[LAK ΔSCF on r2SCAN geometries] amorphous oxide of In and Ga in the atomic ratio 2:1, In atom (neighbours O at 2.06, 2.17, 2.18, 2.23, 2.25 and 2.30 Å; nearest metal In at 3.26 Å), undefected host, quenched structure no. 3 (remark: not checked against measurements; a learned potential made the glass): In 3d BE shift vs. mean In BE of the defect-free film = -0.24 eV
[LAK ΔSCF on r2SCAN geometries] amorphous In2O3, In atom (with a share of the trapped electrons; neighbours O at 2.06, 2.13, 2.19 and 2.29 Å; nearest metal In at 2.93 Å; 2.93 Å from the defect) at interstitial H (charge -1; as a hydroxyl; nearest metals In at 2.4 Å, In at 2.6 Å, In at 2.6 Å, In at 2.9 Å and In at 2.9 Å) (remark: not checked against measurements; a learned potential made the glass; it may ionize in a larger cell; metals trap two of the electrons, and in HSE06 such forms are almost never as stable as charge +1; includes a lasting rearrangement of the glass; without the cell's charged background, about 0.2 eV higher per unit of positive charge): In 3d BE shift vs. mean In BE of the defect-free film = -0.32 eV
[r2SCAN ΔSCF] amorphous In-Ga-Zn oxide (In:Ga:Zn = 10:1:1), In atom (with a share of the trapped electrons; neighbours O at 2.15, 2.20, 2.28 and 2.33 Å; nearest metal Ga at 2.78 Å; 1.67 Å from the defect) at an O vacancy (charge 0; the missing O was bonded to 2 In and 1 Ga; nearest metals In at 1.7 Å, Ga at 1.8 Å, In at 2.6 Å, Zn at 3.7 Å and Ga at 3.8 Å) (remark: not checked against measurements; a learned potential made the glass): In 3d BE shift vs. mean In BE of the defect-free film = 0.29 eV
[HSE06 ΔSCF on r2SCAN geometries] a-In–Ga–Zn–O with cation ratio In:Ga:Zn = 2:1:2, nearest metal to an H on metal at an O vacancy holding two H (charge 0) (remark: not checked against measurements; a learned potential made the glass; some sites include a lasting rearrangement of the glass): In 3d core-level shift (CLS) averaged over 7 In sites and referenced to the mean In binding energy in the defect-free film = -0.10 eV, In 3d CLS (min. of 7 In sites, site BE minus average In BE in the defect-free film) = -0.41 eV, shift in In 3d core-electron binding energy (ΔCEBE) from the In average of the film without defects, maximum of 7 indium sites = 0.14 eV, 1σ spread of the In 3d core-level binding-energy shift over 7 sites where that atom is In = 0.17 eV
[LAK ΔSCF on r2SCAN geometries] a-InGaZnO4 (cooling rate 3 K/ps), In atom (with a share of the trapped electrons; neighbours O at 2.26, 2.32, 2.33 and 2.51 Å; nearest metal Zn at 2.93 Å; 1.63 Å from the defect) at an O vacancy (charge 0; the missing O was bonded to 1 In, 1 Ga and 1 Zn; nearest metals Zn at 1.5 Å, In at 1.6 Å, Ga at 2.6 Å, Ga at 3.3 Å and In at 3.7 Å) (remark: not checked against measurements; a learned potential made the glass): In 3d BE shift vs. mean In BE of the defect-free film = -0.23 eV
[HSE06 ΔSCF on r2SCAN geometries] amorphous oxide of In and Ga in the atomic ratio 1:1, In atom (neighbours O at 2.13, 2.15, 2.16, 2.17, 2.19 and 2.31 Å; nearest metal Ga at 2.95 Å; 2.83 Å from the defect) at interstitial H (charge +1; as a hydroxyl; nearest metals Ga at 2.5 Å, In at 2.6 Å, Ga at 2.6 Å, Ga at 2.7 Å and In at 2.8 Å) (remark: not checked against measurements; a learned potential made the glass; includes a lasting rearrangement of the glass; without the cell's charged background, about 0.2 eV higher per unit of positive charge): In 3d BE shift vs. mean In BE of the defect-free film = 0.35 eV
[r2SCAN ΔSCF] amorphous oxide of In and Zn in the atomic ratio 1:2, In atom (neighbours O at 2.09, 2.17, 2.17, 2.17 and 2.39 Å; H at 1.92 Å; nearest metal Zn at 2.86 Å; 1.92 Å from the defect) at interstitial H (charge -1; as H on metal; nearest metals In at 1.9 Å, In at 2.0 Å, Zn at 2.8 Å, In at 2.9 Å and Zn at 3.1 Å) (remark: not checked against measurements; a learned potential made the glass; usually not the lowest form at this charge; without the cell's charged background, about 0.2 eV higher per unit of positive charge): In 3d BE shift vs. mean In BE of the defect-free film = -0.27 eV
[LAK ΔSCF on r2SCAN geometries] a-In–Ga–Zn–O with cation ratio In:Ga:Zn = 3:2:1, In atom (with a share of the trapped electrons; neighbours O at 2.16, 2.21 and 2.48 Å; nearest metal In at 2.97 Å; 3.63 Å from the defect) at an O vacancy holding one H (charge -1; as H on metal; the missing O was bonded to 1 In, 2 Ga and 1 Zn; nearest metals Ga at 1.8 Å, Ga at 2.2 Å, In at 2.5 Å, Ga at 3.0 Å and Zn at 3.2 Å) (remark: not checked against measurements; a learned potential made the glass; it may ionize in a larger cell; metals trap two of the electrons, and in HSE06 such forms are almost never as stable as charge +1; includes a lasting rearrangement of the glass; without the cell's charged background, about 0.2 eV higher per unit of positive charge): In 3d BE shift vs. mean In BE of the defect-free film = -0.06 eV
[LAK ΔSCF on r2SCAN geometries] a-In–Ga–Zn–O with cation ratio In:Ga:Zn = 2:1:1, In atom (with a share of the trapped electrons; neighbours O at 2.10, 2.14, 2.23 and 2.36 Å; nearest metal In at 2.86 Å; 3.39 Å from the defect) at interstitial H (charge -1; as a hydroxyl; nearest metals Zn at 2.6 Å, Ga at 2.7 Å, In at 2.7 Å, In at 2.7 Å and Zn at 3.1 Å) (remark: not checked against measurements; a learned potential made the glass; it may ionize in a larger cell; metals trap two of the electrons, and in HSE06 such forms are almost never as stable as charge +1; without the cell's charged background, about 0.2 eV higher per unit of positive charge): In 3d BE shift vs. mean In BE of the defect-free film = -0.76 eV
[LAK ΔSCF on r2SCAN geometries] amorphous oxide of In and Ga in the atomic ratio 3:1, In atom (neighbours O at 2.08, 2.13, 2.17, 2.19, 2.42 and 2.44 Å; nearest metal In at 3.27 Å; 2.18 Å from the defect) at an O vacancy (charge +2; the missing O was bonded to 4 In; nearest metals In at 2.1 Å, In at 2.2 Å, In at 2.4 Å, In at 2.6 Å and In at 3.5 Å) (remark: not checked against measurements; a learned potential made the glass; the structure isn't a minimum in HSE06; without the cell's charged background, about 0.2 eV higher per unit of positive charge): In 3d BE shift vs. mean In BE of the defect-free film = 0.37 eV
[r2SCAN ΔSCF] a-In–Ga–Zn–O with cation ratio In:Ga:Zn = 4:1:1, In atom (with a share of the trapped electrons; neighbours O at 2.10, 2.14 and 2.41 Å; nearest metal Zn at 2.80 Å; 1.52 Å from the defect) at an O vacancy (charge 0; the missing O was bonded to 3 In and 2 Zn; nearest metals In at 1.5 Å, In at 2.3 Å, In at 2.4 Å, Zn at 2.4 Å and Zn at 2.5 Å) (remark: not checked against measurements; a learned potential made the glass): In 3d BE shift vs. mean In BE of the defect-free film = 0.08 eV
[r2SCAN ΔSCF] amorphous oxide of In and Zn in the atomic ratio 1:3, In atom (with a share of the trapped electrons; neighbours O at 2.20, 2.25, 2.26, 2.27 and 2.38 Å; nearest metal Zn at 2.72 Å; 2.13 Å from the defect) at an O vacancy with one H 3.5 Å away (charge -1; as H on metal; the missing O was bonded to 1 In and 3 Zn; the metals nearest to the vacant site are Zn at 1.5 Å, Zn at 2.0 Å, Zn at 2.1 Å, In at 2.1 Å and In at 3.5 Å) (remark: not checked against measurements; a learned potential made the glass; it may ionize in a larger cell; metals trap two of the electrons, and in HSE06 such forms are almost never as stable as charge +1; without the cell's charged background, about 0.2 eV higher per unit of positive charge): In 3d BE shift vs. mean In BE of the defect-free film = -0.35 eV
[r2SCAN ΔSCF] a-In–Ga–Zn–O with cation ratio In:Ga:Zn = 1:2:1, In atom (with a share of the trapped electrons; neighbours O at 2.14, 2.20, 2.25, 2.26 and 2.27 Å; nearest metal Ga at 2.81 Å; 2.0 Å from the defect) at an O vacancy with one H 3.9 Å away (charge -1; as H on metal; the missing O was bonded to 1 In, 2 Ga and 1 Zn; the metals nearest to the vacant site are Ga at 1.8 Å, In at 2.0 Å, In at 2.2 Å, Zn at 2.5 Å and In at 3.2 Å) (remark: not checked against measurements; a learned potential made the glass; the structure isn't a minimum in HSE06; metals trap two of the electrons, and in HSE06 such forms are almost never as stable as charge +1; without the cell's charged background, about 0.2 eV higher per unit of positive charge): In 3d BE shift vs. mean In BE of the defect-free film = -0.48 eV
[r2SCAN ΔSCF] amorphous In-Zn oxide (In:Zn = 1:1), In atom (with a share of the trapped electrons; neighbours O at 2.15, 2.29, 2.29, 2.36 and 2.38 Å; nearest metal Zn at 2.79 Å; 3.97 Å from the defect) at an O vacancy holding one H (charge -1; as H on metal; the missing O was bonded to 1 In and 2 Zn; nearest metals Zn at 1.8 Å, In at 2.4 Å, Zn at 2.4 Å, In at 3.4 Å and Zn at 3.7 Å) (remark: not checked against measurements; a learned potential made the glass; it may ionize in a larger cell; metals trap two of the electrons, and in HSE06 such forms are almost never as stable as charge +1; without the cell's charged background, about 0.2 eV higher per unit of positive charge): In 3d BE shift vs. mean In BE of the defect-free film = -0.73 eV
[HSE06 ΔSCF on r2SCAN geometries] a-In–Ga–Zn–O with cation ratio In:Ga:Zn = 1:3:6, metal with a share of the trapped electrons at interstitial H (charge -1; with two electrons trapped on metals) (remark: not checked against measurements; a learned potential made the glass; without the cell's charged background, about 0.2 eV higher per unit of positive charge; some sites may ionize in a larger cell; most sites include a lasting rearrangement of the glass; most sites are probably less stable than at charge +1): In 3d core-level shift (CLS) averaged over 17 In sites and referenced to the mean In binding energy in the defect-free film = -0.48 eV, In 3d CLS (min. of 17 In sites, site BE minus average In BE in the defect-free film) = -1.18 eV, shift in In 3d core-electron binding energy (ΔCEBE) from the In average of the film without defects, maximum of 17 indium sites = -0.06 eV, In 3d BE shift vs. the defect-free film's In mean (average of the 6 sites with 3 O as bonded neighbors) = -0.25 eV, In 3d BE shift vs. the defect-free film's In mean (average of the 10 sites with 4 O as bonded neighbors) = -0.62 eV, Zn 2p core-level shift (CLS) averaged over 29 Zn sites and referenced to the mean Zn binding energy in the defect-free film = -0.17 eV
[LAK ΔSCF on r2SCAN geometries] a-In–Ga–Zn–O with cation ratio In:Ga:Zn = 1:1:2, random atom, pristine (remark: not checked against measurements; a learned potential made the glass): In 3d BE shift vs. the defect-free film's In mean (average of 16 sites) = -0.12 eV, In 3d core-level binding energy shift relative to the In average in the defect-free film (minimum over 16 sites) = -0.61 eV, E_b(In 3d, highest of 16 sites) − E_b(In 3d, defect-free film mean) = 0.27 eV, dispersion (1 s.d.) of indium 3d core-level shifts among 16 sites = 0.24 eV, In 3d BE shift vs. the defect-free film's In mean (average of the 5 sites with 5 O as bonded neighbors) = 0.05 eV, In 3d BE shift vs. the defect-free film's In mean (average of the 11 sites with 6 O as bonded neighbors) = -0.20 eV
[PBEsol ΔSCF on HSE06 geometries] a-HfO2 on a-In2O3, In atom (bonded to 4 O at 2.02 to 2.34 Å and 1 N at 2.17 Å; bonded to the added N; 2.2 Å into the amorphous In2O3 from the interface) at an O vacancy with 2 N in place of 2 O beside it (charge +3; spin moment 1 μB; 1.0 Å into the amorphous In2O3 from the interface) in a stack (remark: atoms' shifts narrowly missed their lab check; one small model of the interface; the mean of any spin-split line; includes a wider rearrangement of the stack; an unsure alignment; atoms move off their sites; the defect has rebonded away from its first site): In 3d binding energy shift relative to the average inside the defect-free amorphous In2O3 = 0.09 eV
[LAK ΔSCF on r2SCAN geometries] amorphous In-Ga-Zn oxide (In:Ga:Zn = 5:1:3), nearest metal to an H on metal at an O vacancy holding one H (charge +1) (remark: not checked against measurements; a learned potential made the glass; without the cell's charged background, about 0.2 eV higher per unit of positive charge; some sites aren't minima in HSE06; some sites include a lasting rearrangement of the glass): In 3d core-level shift (CLS) averaged over 7 In sites and referenced to the mean In binding energy in the defect-free film = 0.26 eV, In 3d CLS (min. of 7 In sites, site BE minus average In BE in the defect-free film) = -0.04 eV, shift in In 3d core-electron binding energy (ΔCEBE) from the In average of the film without defects, maximum of 7 indium sites = 0.82 eV, In 3d core-level binding energy shift relative to the In average in the defect-free film, averaged over the 4 sites bonded to 5 O and 1 H = 0.19 eV
[HSE06 ΔSCF on r2SCAN geometries] zinc-blende InP (F-43m), C on P's site next to S on P's site, charge 0, atom: In with 1 C at 2.21 Å, 2 P at 2.58 Å and 1 S at 2.75 Å, 2.2 Å from the defect (remark: such values missed their lab check, which had only other elements; one k-point can split like atoms by about 0.3 eV): In 3d core-level binding energy shift from the defect-free crystal = 0.09 eV
[HSE06 ΔSCF on r2SCAN geometries] amorphous oxide of In and Zn in the atomic ratio 2:1, In atom (neighbours O at 2.13, 2.14, 2.18, 2.23 and 2.24 Å; H at 1.95 Å; nearest metal Zn at 3.29 Å; 1.95 Å from the defect) at an O vacancy holding one H (charge -1; as H on metal; the missing O was bonded to 4 In; nearest metals In at 2.0 Å, In at 2.2 Å, In at 2.3 Å, In at 2.6 Å and Zn at 3.5 Å) (remark: not checked against measurements; a learned potential made the glass; it may ionize in a larger cell; metals trap two of the electrons, and in HSE06 such forms are almost never as stable as charge +1; without the cell's charged background, about 0.2 eV higher per unit of positive charge): In 3d BE shift vs. mean In BE of the defect-free film = -0.25 eV
[HSE06 ΔSCF] amorphous HfO2 on amorphous In3GaZn2O8, In atom (bonded to 4 O at 2.17 to 2.31 Å and 1 Zn at 2.65 Å; 1.9 Å from the defect's centre; 1.4 Å into the amorphous In3GaZn2O8 from the interface) at an O vacancy (charge 0; 0.4 Å into the amorphous HfO2 from the interface) in a stack (remark: atoms' shifts narrowly missed their lab check; one small model of the interface): In 3d binding energy shift relative to the average inside the defect-free amorphous In3GaZn2O8 = -0.73 eV
[HSE06 ΔSCF on r2SCAN geometries] a-In–Ga–Zn–O with cation ratio In:Ga:Zn = 5:1:6, In atom (neighbours O at 2.11, 2.16, 2.18, 2.18 and 2.37 Å; H at 1.83 Å; nearest metal Zn at 3.09 Å; 1.83 Å from the defect) at interstitial H (charge -1; as H on metal; nearest metals In at 1.8 Å, Ga at 2.2 Å, Zn at 2.6 Å, Zn at 2.7 Å and Ga at 2.9 Å) (remark: not checked against measurements; a learned potential made the glass; usually not the lowest form at this charge; without the cell's charged background, about 0.2 eV higher per unit of positive charge): In 3d BE shift vs. mean In BE of the defect-free film = -0.17 eV
[HSE06 ΔSCF on r2SCAN geometries] a-In–Ga–Zn–O with cation ratio In:Ga:Zn = 2:3:1, In atom (neighbours O at 2.12, 2.14, 2.15, 2.19, 2.29 and 2.45 Å; nearest metal Ga at 3.16 Å; 2.88 Å from the defect) at interstitial H (charge +1; as a hydroxyl; nearest metals Ga at 2.5 Å, Zn at 2.6 Å, Zn at 2.8 Å, In at 2.9 Å and In at 2.9 Å) (remark: not checked against measurements; a learned potential made the glass; without the cell's charged background, about 0.2 eV higher per unit of positive charge): In 3d BE shift vs. mean In BE of the defect-free film = 0.31 eV